r²SCAN-D4//ωB97X-D3(BJ) run on gas-phase dissociative electron attachment e⁻ + ZrCl3(dmae) → ZrCl3⁻ + dmae, dmae: 2-dimethylaminoethoxo (remark: not checked against measurements; a ground state's spin is unsure) finished: thermochemical onset at 0 K = 3.92 eV
CCSD(T)//ωB97X-D3(BJ) run on gas-phase ion-pair formation e⁻ + GaCl2(OiPr) → GaCl(OiPr)⁺ + Cl⁻ + e⁻ (remark: not checked against measurements) finished: thermochemical onset at 0 K = 8.18 eV
CCSD(T)//ωB97X-D3(BJ) run on gas-phase DI channel e⁻ + CF3CHFCF3 → 2e⁻ + CF3CHFCF2⁺ + F, parent molecule: 1,1,1,2,3,3,3-heptafluoropropane finished: thermochemical onset at 0 K = 14.05 eV
CCSD(T)//ωB97X-D3(BJ) run on gas-phase dissociative electron attachment e⁻ + Pt(CO)2(NCMe) → Pt(CO)2⁻ + MeCN, NCMe: acetonitrile (remark: not checked against measurements) finished: thermochemical onset at 0 K = -0.52 eV
r²SCAN-D4//ωB97X-D3(BJ) run on gas-phase dissociative electron attachment e⁻ + NbO(OH)(OiPr)2 → NbO(OH)(OiPr)⁻ + OiPr (remark: not checked against measurements) finished: thermochemical onset at 0 K = 3.88 eV
r²SCAN-D4//ωB97X-D3(BJ) run on gas-phase dissociative electron attachment e⁻ + S(NHMe)(NEtMe) → S(NEtMe)⁻ + NHMe (remark: not checked against measurements) finished: thermochemical onset at 0 K = 0.88 eV
B2GP-PLYP-D3(BJ)//ωB97X-D3(BJ) run on gas-phase dissociative ionization e⁻ + NiCl2(tmeda) → NiCl(tmeda)⁺ + Cl + 2 e⁻, tmeda: tetramethylethylenediamine (remark: not checked against measurements) finished: thermochemical onset at 0 K = 9.67 eV
CCSD(T)//ωB97X-D3(BJ) run on gas-phase DI channel e⁻ + AlH2(NiPr2) → 2e⁻ + AlH(NiPr2)⁺ + H (remark: not checked against measurements) finished: thermochemical onset at 0 K = 9.53 eV
PBE0-D3(BJ)//ωB97X-D3(BJ) run on gas-phase dissociative electron attachment e⁻ + La(NH2)(OiPr)2 → La(OiPr)2 + NH2⁻ (remark: not checked against measurements) finished: thermochemical onset at 0 K = 3.15 eV
CCSD(T)//ωB97X-D3(BJ) run on the gas-phase dissociative ionization e⁻ + SiH2(SMe) → SiH2 + SMe⁺ (rearranged) + 2 e⁻ (remark: not checked against measurements) finished: thermochemical onset at 0 K = 10.56 eV
CCSD(T)//ωB97X-D3(BJ) run on dissociative attachment process e + NbF5(NH3) → F⁻ + NbF4(NH3) in the gas phase (remark: not checked against measurements) finished: thermochemical onset at 0 K = 2.15 eV
CCSD(T)//ωB97X-D3(BJ) run on the gas-phase dissociative electron attachment e⁻ + SeCl(NHtBu) → SeCl + NHtBu⁻ (remark: not checked against measurements) finished: thermochemical onset at 0 K = 1.77 eV
B2GP-PLYP-D3(BJ)//ωB97X-D3(BJ) run on gas-phase dissociative electron attachment e⁻ + Ir(iPr-amd)(C2H4) → Ir(C2H4)⁻ + iPr-amd, iPr-amd: N,N'-diisopropylacetamidinato (remark: not checked against measurements; a ground state's spin is unsure) finished: thermochemical onset at 0 K = 3.52 eV
PBE0-D3(BJ)//ωB97X-D3(BJ) run on gas-phase ion-pair formation e⁻ + CoCp(CO)(OH2) → Co(CO)(OH2)⁺ + Cp⁻ + e⁻ (remark: not checked against measurements; a ground state's spin is unsure) finished: thermochemical onset at 0 K = 7.29 eV
CCSD(T)//ωB97X-D3(BJ) run on gas-phase dissociative ionization e⁻ + MoCl3(OEt) → MoCl2(OEt)⁺ + Cl + 2 e⁻ (remark: not checked against measurements) finished: thermochemical onset at 0 K = 11.17 eV
CCSD(T)//ωB97X-D3(BJ) run on gas-phase dissociative ionization e⁻ + BMe2(SMe) → BMe2 + SMe⁺ (rearranged) + 2 e⁻ (remark: not checked against measurements) finished: thermochemical onset at 0 K = 12.45 eV